At the DFT-r2SCAN level, SrZn$_{2}$Ge$_{2}$O$_{7}$ (C2/c) shows a volume of 13 Å³ per atom.